## tetragonal PdNi2Ga [P4/mmm]
HSEsol results
average volume per atom: 12.4 Å³/atom